DFT results

ZnGeO$_{3}$(0001) [R$\bar{3}$] on a Sb$_{2}$Te$_{2}$Se(0001) [R$\bar{3}$m] substrate | r2SCAN+rVV10 with HSE06 band edges | VBO (ZnGeO$_{3}$ relative to Sb$_{2}$Te$_{2}$Se) -1.95 eV | CBO (ZnGeO$_{3}$ relative to Sb$_{2}$Te$_{2}$Se) 2.31 eV